According to B3LYP-D4/C-PCM with no outer waters, aqueous [Pd(CH3N5)(OH)(H2O)2]⁺ (square planar, singlet, ligand bound by 1 ring N, protonated at ring N; ligand, in any protonation state: 5-aminotetrazolate) has a bond distance from Pd to the endocyclic N atom of the ligand of 2.003 Å, a Pd–O distance to the hydroxido ligand of 1.976 Å, a min. Pd–water bond length of 2.084 Å and a longest Pd–OH2 bond length of 2.102 Å.